Formula & Symmetry & System & Functional & Remark & Result \\
\hline
AuCu₅(1 0 0) surface & No. 65 & 9.2 Å film & DFT-PBEsol & doubtful: the k-mesh, or the interpolation on it, may be too coarse & D(E) averaged from about 0.2 eV below to about 0.2 eV above EF 0.423 states/eV per atom \\
ordered In₀.₄Al₀.₆P & No. 5 & - & DFT (r2SCAN) & - & ΔEf -0.6 eV atom⁻¹ \\